DFT results

Compound	Symmetry	System	Functional	Density of electronic states g(E) within roughly 0.2 eV on either side of the Fermi level [states/eV per atom]
AlLi$_2$PTe	No. 123	keeping the Li$_2$GaPTe lattice	PW91	0.193